First-principles data

1. cubic strontium zinc iron oxide Sr4ZnFe3O12 in Im-3m, no. 229: r2SCAN+U magnetisation μ0M 0.56 T, spin polarization at the Fermi level -40 %
2. rhombohedral Ba2SI2 in R-3m, no. 166: r2SCAN+rVV10 valence-band separation Ev1 − Ev2 0.09 eV